{"formula": "Dy-doped polar orthorhombic Hf0.5Zr0.5O2 (Pca2₁) with Dy on 18.8% of cation sites and charge-compensating vacancies on 4.69% of O sites", "case": "0 GPa, Hf13Zr13Dy6O61 quasirandom supercell, single configuration", "xc": "r²SCAN+rVV10", "remark": "the polar phase is strongly distorted; a more distorted form of the stress-free polar phase is lower", "average clamped static dielectric constant": 26.6, "static dielectric constant along the long a axis at fixed strain": 22.1, "ε22(0), electronic plus ionic, at fixed strain": 24.7, "static k value along the polar c axis at fixed strain": 33.0}
{"formula": "alpha-quartz SiO2", "sg": "P3221", "case": "Mg on Si's site next to N on O's site, charge -1, spin 1, about C1 symmetry, nucleus: O with 1 Si at 1.56 Å and 1 Mg at 1.86 Å, 2.91 Å from the atom with the most spin", "xc": "DFT-HSE06", "smallest-magnitude principal value of the ¹⁷O hyperfine tensor [MHz]": -1.83, "intermediate-magnitude principal value of the ¹⁷O hyperfine tensor [MHz]": -2.04, "largest-magnitude principal value of the ¹⁷O hyperfine tensor [MHz]": -6.96, "core-polarization contribution to the ¹⁷O isotropic hyperfine coupling constant [MHz]": 1.17}
{"formula": "gaseous Ta(NtBu)H2", "case": "name: (tert-butylimido)dihydridotantalum", "xc": "ωB97X-D3(BJ)", "Hirshfeld charge q(Ta) [e]": 0.54, "Hirshfeld charge of the tert-butylimido group [e]": -0.21, "Hirshfeld partial charge of each terminal H ligand at the Ta center [e]": -0.16, "unpaired spin population on tantalum from Hirshfeld analysis": 1.00, "Hirshfeld fragment spin of the tert-butylimide ligand": -0.02, "Hirshfeld ρs per terminal H at the central Ta": 0.01}
{"formula": "clean W(110)", "case": "reaction C4H7O* + H2 → butanal + H* at a full inhibitor layer of butanal (bound by butanal → C4H7O* + ½ H2; 4.0 per nm²), in-plane cell area 1.48 nm²", "xc": "RPBE//r²SCAN+rVV10", "remark": "r2SCAN+rVV10 missed its lab check on layers' densities and losses", "ΔEr for forming the adsorbed products from the non-interacting reactants [eV]": -0.61, "reaction energy from the separated reactants to the separated products [eV]": -0.14, "reaction energy from the separated reactants to the separated products, with the surface annealed [eV]": -0.41, "energy cost of desorbing the volatile by-product [eV]": 0.48}
{"formula": "monoclinic ordered Ga0.125Al0.875N", "sg": "Cm", "case": "point defect Pt_Al, atomically ordered alloy, substitution at the 2a Wyckoff site, 4 neighbouring N atoms, average site–N distance 1.90 Å", "xc": "DD-RSH-CAM", "remark": "a charge may not be stable", "most positive thermodynamically stable charge state [e]": 3}
{"formula": "the reaction Si3H8* → SiH3SiH2* + SiH3* on Si-terminated hexagonal MoSi2(10-11)", "xc": "optB88-vdW//rev-vdW-DF2", "remark": "not checked against measurements; a bond is so stretched that an adsorbate may be little more than its pieces", "reaction energy with each species adsorbed separately [eV]": -1.08}
{"formula": "bare m-ZrO2(001) surface", "case": "surface Zr atom (bonded to 5 O; 0.9 Å below the surface's top heavy atom; one of 4 alike)", "xc": "r²SCAN on r²SCAN+rVV10 geometries", "remark": "the surface is metastable, as it has a lower form", "Bader atomic charge q(Zr) in the electronic ground state [e]": 2.58, "Zr Bader charge (core-hole state, incl. hole charge) [e]": 2.62}
{"formula": "polar orthorhombic (Pca21) Hf0.5Zr0.5O2", "case": "(101) film at -3% biaxial strain, one quasi-random Hf16Zr16O64 cell", "xc": "DFT-PBEsol", "remark": "not checked against measurements", "average clamped static dielectric constant": 22.9, "out-of-plane static dielectric constant at fixed strain": 24.5, "orientationally averaged ε∞": 5.35, "static dielectric constant along the long a axis at fixed strain": 20.6, "ε22(0), electronic plus ionic, at fixed strain": 23.1, "static k value along the polar c axis at fixed strain": 24.9}
{"formula": "clean RuAl(110) surface", "case": "Hf atom (in Cl3Hf; bonded to 3 Cl, and to 2 Ru and Al of the surface) of reacted HfCl4 (split into Cl3Hf (on Al and Ru) and Cl (on Al and Ru)), adsorbed at an areal density of 1.00/nm²", "xc": "r²SCAN ΔSCF on r²SCAN+rVV10 geometries", "remark": "its lab check passed, but had no case like this; its calibration, in a metal, may not carry over; other products may be lower; less sure for a transition metal in a compound", "hafnium 4f7/2 electron binding energy below the Fermi level after calibration against a single experimental peak [eV]": 15.55}
{"formula": "metal–ferroelectric–metal stack (P4mm BaTiO3 (001) film, TiN (001) electrodes, short-circuited)", "case": "16 cation planes thick, ending in TiO2 below and BaO above, rock-salt TiN strained to fit the film, abrupt single-domain model, polarized away from the top interface, planes counted from the interface that the polarization points away from", "xc": "r²SCAN+rVV10", "remark": "not checked against measurements; the electrode is strained by up to 6.1%", "mean net Bader charge on the cations of cation layer 1 [e]": 1.50, "mean net Bader charge on the cations of cation layer 2 [e]": 2.18, "mean net Bader charge on the cations of cation layer 3 [e]": 1.56, "mean net Bader charge on the cations of cation layer 4 [e]": 2.24, "mean net Bader charge on the cations of cation layer 5 [e]": 1.56, "mean net Bader charge on the cations of cation layer 6 [e]": 2.26}
{"formula": "Ir(111), with a quarter layer of O in fcc hollows (2×2)", "case": "C atom (in C4H12NSi; bonded to 3 H and Si; one of 2 alike) of reacted SiMe3(NMe2) (split into C4H12NSi (on Ir and O) and CH3 (on O)), coverage 0.98 per nm²", "xc": "RPBE ΔSCF on r²SCAN+rVV10 geometries", "remark": "its lab check passed, but had no case like this; other products may be lower; the hole is probably overscreened in this small cell", "carbon 1s electron binding energy below the Fermi level after calibration against a single experimental peak [eV]": 284.26}
{"formula": "1-dimethylamino-2-propanol adsorbed on hydroxylated α-Al2O3(0001), with 15.3 bridging OH per nm²", "case": "adsorbed as the whole molecule, 0.73 per square nanometre", "xc": "rev-vdW-DF2//r²SCAN+rVV10", "remark": "not checked against measurements", "ΔE_ads (negative means binding) [eV]": -0.98}
{"formula": "polar orthorhombic (Pca21) HfO2 with uncompensated vacancies on 3.12% of the O sites", "case": "clamped to the polar phase's (001) plane at 0% biaxial strain, in its own lowest orientation, Hf32O62 cell", "xc": "r²SCAN+rVV10", "average Bader charge of Hf [e]": 2.65, "average Bader charge of O [e]": -1.37}
{"formula": "S substituting for Ni at the metastable form of the coincidence interface of NiAl(110) with N-terminated wurtzite AlN(000-1)", "case": "area per solute 0.93 nm², supercell with 8:11 surface cells, rotation angle 12.4°, in-plane strains in AlN of 3.7% and -2.7%", "xc": "DFT-r2SCAN", "remark": "this method missed its lab check; an idealized interface, with no sites tried inside the AlN; the clean interface may be only metastable; a lower, rearranged form isn't counted; the conductor would break within itself first; the fracture surfaces are metastable", "Rice-Wang change in work of separation per solute atom, solute on the NiAl fracture surface (negative if embrittling) [eV]": -1.87, "change in work of separation per unit area, solute on the NiAl fracture surface [J/m^2]": -0.32}
{"formula": "clean Mo(110)", "case": "bis(ethylbenzene)molybdenum adsorbed on a full inhibitor layer of butylphosphonic acid (bound by BuPO3H2 → PC4H10O3* + ½ H2; 5.9 per nm²), less one molecule per cell,, surface cell area 1.54 nm², p = 10 Pa", "xc": "transition-state theory on rev-vdW-DF2//r²SCAN+rVV10", "remark": "not checked against measurements; the reference layer relaxed to a lower form; with estimated vibrations", "common logarithm of the fraction of sites occupied by the intact molecule at equilibrium at 250 °C, disregarding reactions": -11.0}
{"formula": "orthorhombic Ba-Hg-In compound Ba3Hg10In", "sg": "Immm", "case": "r2SCAN-relaxed structure, a < b < c", "xc": "HSE06 + Boltzmann transport with a constant relaxation time", "remark": "the same calculation in r2SCAN missed its lab check on Hall coefficients for a constant mean free path; a component's sign depends on the scattering that is assumed", "ordinary RH at 295 K (H ∥ a, low-field limit, negative if electron-like) [×10⁻¹⁰ m³/C]": 1.49, "ordinary Hall effect (OHE) coefficient in a weak b-axis magnetic field at 295 K (negative for electrons) [×10⁻¹⁰ m³/C]": -0.052, "low-field ordinary Hall coeff. (295 K, B ∥ c, n-type negative) [×10⁻¹⁰ m³/C]": -5.42, "ordinary RH at 295 K (low-field limit, directional average, negative if electron-like) [×10⁻¹⁰ m³/C]": -1.33}
{"formula": "Si(100)-(2×1), with one F on each dimer atom", "case": "etch step (*Ge)(*Si)SiF2 + HF(g) → (*Si)SiF3 + *GeH (HF breaking the Si-Ge back bond; once the site has reacted with 1 F2; Ge in place of one of the site's Si neighbours), 1.18 nm² cell", "xc": "rev-vdW-DF2//r²SCAN+rVV10", "remark": "not checked against measurements", "initial-state adsorption energy E_ads (negative values indicate binding) [eV]": -0.28, "reaction energy with the separated reactants as the zero of energy [eV]": -0.98}
{"formula": "diffusion of O along the Σ9 (221)[1-10] symmetric tilt grain boundary of fcc Rh", "xc": "RPBE", "remark": "the same calculation in r2SCAN missed its lab check", "Em(O_i) along [1-10] [eV]": 0.17, "Em(O_i) along [11-4] [eV]": 1.38}
{"formula": "the gas-phase dissociation MgMe(NH2) → MgMe + NH2", "xc": "B2GP-PLYP-D3(BJ)//ωB97X-D3(BJ)", "remark": "not checked against measurements", "dissociation energy at 0 K [eV]": 3.56}
{"formula": "(0001)-oriented β-Si3N4 with 6.0 NH2 and 6.0 NH surface species per nm²", "case": "band of the bend of NH bonded to two Si (the higher in wavenumber of 2 such; one mode per cell) at the reacting site before the step N-H* + SiMe3Cl → N-SiMe2Cl* + CH4, 1.5 nm² per periodic cell", "xc": "r²SCAN+rVV10", "remark": "not checked against measurements", "IIR per cell (E ⊥ surface) [km/mol]": 9.2}
{"formula": "transition state in the aqueous cleavage of the Ge-Si bond of Ge(SiH3)3-SiH3 (a cluster model of SiGe) by HF2⁻", "case": "3 further explicit waters, etchant at 1 mol/L, direct path with no adduct; at this point: Si-F forms, Ge-F forms, Ge-Si breaks and H transfer", "xc": "ωB97M-V/SMD//B3LYP-D4", "bond order (Wiberg) of the Ge–Si linkage to the departing fragment": 0.13, "IAO-derived charge of the germanium center [e]": 0.28, "IAO-derived partial atomic charge on the Si being displaced [e]": -0.04, "WBI(Ge–F, forming)": 0.47}
{"formula": "Cl substituting for Al at the coincidence interface of Al3Sc(111) with Si-terminated 3C-SiC(111)", "case": "substituting on the most open Al site, one solute atom per 1.16 nm², matched at 4:13 surface cells, rotated by 13.9°, SiC strained by 4.1% and 4.1%", "xc": "DFT-r2SCAN", "remark": "not checked against measurements; an idealized interface, with no sites tried inside the SiC", "segregation energy relative to a substitutional site in bulk Al3Sc (negative = favorable segregation) [eV]": -1.30}
{"formula": "gaseous MoEt4", "xc": "r²SCAN-D4//PBE0-D3(BJ)", "ΔE(BS singlet − triplet) [kJ/mol]": 49.4}
{"formula": "wurtzite ZnO", "sg": "P63mc", "case": "Rh on Zn's site, net spin 1 μB at charge +2 and 2 μB at charge +1", "xc": "DFT-r2SCAN", "remark": "from an extrapolated curve; such values missed their lab check", "reorganisation energy λ for q = +2, starting at the q = +1 equilibrium geometry [eV]": 0.68, "SHR in charge state +2, from the geometry of charge state +1": 20}
{"formula": "N(Si)2 dangling-bond defect near the interfaces of Si3N4 with the polar faces of Al0.25Ga0.75N", "case": "1.8 Å into the amorphous Si3N4 from interface 2, the N face, (000-1), of Al0.25Ga0.75N against Si3N4, total charge 0, reaction: among the atoms of N• + H2, a step that breaks N-H and N-H and forms N-Si, N-H and Si-H", "xc": "RPBE", "remark": "one path at one site in one model; a more direct path may be much lower; the products have a lower arrangement; not checked against measurements", "energy of the transition state relative to the final state [eV]": 0.31}
{"formula": "H3PO4-facilitated splitting of the Si–N linkage of Si(NH2)3-NHSiF3 (a molecular model of silicon nitride) by water in aqueous media", "case": "associative pathway, 3 additional explicit waters, etchant concentration 1 mol/L", "xc": "r²SCAN-D4/SMD//B3LYP-D4", "remark": "this method missed its lab check", "relative Gibbs energy of intermediate 5 (adduct, 25 °C, separated reactants = 0) [kJ/mol]": -18.2, "Gibbs free energy of TS6 (Si-N bond cleavage) relative to the separated reactants at 25 °C [kJ/mol]": -5.1, "G_rel of the product complex (25 °C, reference: infinitely separated reactants) [kJ/mol]": -98.3}
{"formula": "reaction of GeH4 with Si2H6 to form GeH3SiH3 and SiH4 in the gas phase", "xc": "CCSD(T)//ωB97X-D3(BJ)", "remark": "not checked against measurements", "ΔHr(T = 298 K) [kJ/mol]": -15.3}
{"formula": "a-InGaZnO4", "case": "O atom (neighbours Ga at 1.88 Å (which has 5 O), Zn at 2.00 Å (5 O), In at 2.10 Å (5 O), In at 2.17 Å (5 O)), melt-quench model no. 1, without defects", "xc": "HSE06 ΔSCF on r²SCAN geometries", "remark": "not checked against measurements; a learned potential made the glass", "O 1s XPS binding energy shift vs. the mean over O atoms in the defect-free film [eV]": -0.17}
{"formula": "reaction Co(iPr-amd)* + O* → Co(CH3CH(CH2)NC(CH3)NCH(CH3)CH3)* + OH* on Co(0001)", "case": "iPr-amd: N,N'-diisopropylacetamidinate", "xc": "harmonic transition-state theory on r²SCAN+rVV10//rev-vdW-DF2", "remark": "the same calculation in rev-vdW-DF2 missed its lab check on barriers; its magnetic state may differ from rev-vdW-DF2's", "log10 k_fwd (s⁻¹ per site, unit coverages) at 200 °C": 0.6, "log10 k_fwd (s⁻¹ per site, unit coverages) at 300 °C": 2.6, "log10 k_fwd (s⁻¹ per site, unit coverages) at 400 °C": 4.1, "log10(k_rev/s⁻¹) at 300 °C, per site at unit coverages": 1.8}
{"formula": "clean, fully strained Si0.5Ge0.5(001)-2×1, lattice-matched in plane to Si (strain −2.0%)", "case": "reaction PH3(g) → PH2* + H* (dissociative adsorption) at the two atoms of one dimer (bare Si and bare Si), in-plane supercell area 2.36 nm²", "xc": "r²SCAN+rVV10", "remark": "one random arrangement of the alloy", "R(P-Si) in the transition-state geometry, new bond [Å]": 2.28, "R(H-Si) in the transition-state geometry, new bond [Å]": 2.03, "TS bond length of the P–H bond that is cleaved [Å]": 1.58, "lower bound on the magnitude of the imaginary frequency at the transition state [cm⁻¹]": 913}
{"formula": "the aqueous cleavage of the In-O bond of In(OH)F(H2O)-OIn(OH)2(H2O) (a cluster model of In2O3) by HF", "case": "3 further explicit waters, etchant at 1 mol/L, a path on which the metal first binds the new group", "xc": "ωB97M-V/SMD//B3LYP-D4", "remark": "this method missed its lab check; the metal has fewer neighbors than in many solids, so may react far more easily than its film; the metal may hold too few waters; ωB97M-V's barriers on metals are below measured ones; forms with a further bridge, which can be much lower, were left out", "gas-phase electronic contribution to ΔG‡ at 25 °C [kJ/mol]": 28.3, "ΔΔG‡_solv (continuum model, 25 °C) [kJ/mol]": 13.4, "ZPE part of the Gibbs barrier (25 °C) [kJ/mol]": -0.4, "thermal enthalpy part of the Gibbs energy barrier at 25 °C [kJ/mol]": -4.0, "−TΔS‡ at 25 °C [kJ/mol]": 7.8}
{"formula": "hydrogenated amorphous SiC with 42 atomic percent hydrogen (simulated as Si40C44H60)", "case": "reaction Si-C + H2 → Si-H + H-C of one molecule with one Si-C bond, at one 1.88 Å bond picked as typical, with the attacked Si bonded to 4 C, and the leaving C to 2 H and 2 Si at angles of 107°, 108° and 111° to the bond, before the molecule comes", "xc": "r²SCAN+rVV10", "remark": "the glass is a bond-switching model", "QTAIM charge of the attacked Si center [e]": 2.72, "leaving C Bader charge [e]": -1.46}